compound  system  method  remark  Ga 2p3/2 core ionization energy (relative to the vacuum level of the surface with no adsorbate, calibrated using one experimental peak) [eV]
bare (010)-oriented β-Ga$_{2}$O$_{3}$ surface  surface Ga atom (bonded to 3 O, and to Cl of the adsorbate; level with the adsorbate-free surface's top heavy atom; one of 2 alike) beside intact adsorbed HfCl4, surface concentration Γ = 0.73 nm⁻²  PBEsol ΔSCF on r²SCAN+rVV10 geometries  its lab check passed, but had no case like this; the surface is metastable, as it has a lower form; its calibration, in a metal, may not carry over; at best metastable, as a reacted form is lower; a bond of the surface opens  1123.60
clean GaN(10-10) slab  surface Ga atom (bonded to 3 N, and to C of the adsorbate; 0.1 Å above the adsorbate-free surface's top heavy atom) beside reacted AlMe2(OiPr) (split into C4H10AlO (on Ga and N) and CH3 (on Ga)), surface concentration Γ = 1.01 nm⁻²  PBEsol ΔSCF on r²SCAN+rVV10 geometries  its lab check passed, but had no case like this; its calibration, in a metal, may not carry over; other products may be lower  1121.44